r2SCAN+rVV10 run on C7H12Li2O11S (P-1, #2), (001) face, outermost layer 2 H, subsurface half a plane of H and 2 O, from the bulk band edges finished: ionization energy = 4.97 eV
HSE run on dipotassium monofluorophosphate (Pnma, #62), (001) face, outermost layer K, subsurface 2 O, from the bulk band edges finished: ionization energy = 6.08 eV
r²SCAN run on Ba2VN3 (Cmce), (010) surface, ending in Ba over N, from the bulk band edges finished: ionization energy = 2.03 eV
HSE run on TaRuAs (F-43m, #216), (100) face, outermost layer half a plane of Ru, subsurface TaAs, from the bulk band edges finished: ionization energy = 4.48 eV
HSE run on CaFe2O4-type strontium yttrium oxide, (100) face, outermost layer half a plane of Sr, subsurface O, O, Y2O, O, O, Y2O, O, O, 2 Sr and O, from the bulk band edges finished: ionization energy = 4.86 eV
HSE run on LaCuMgS3 (P2_1/m, #11), (101) face, outermost layer S, subsurface Mg, from the bulk band edges finished: ionization energy = 5.79 eV
r2SCAN+rVV10 run on kawazulite (Bi2Te2Se), (0001) face, outermost layer Te, subsurface Bi, from the bulk band edges finished: ionization energy = 5.19 eV
HSE run on Mg6SiO8 (Fm-3m, #225), (100) face, outermost layer Mg2SiO4, subsurface O, from the bulk band edges finished: ionization energy = 6.98 eV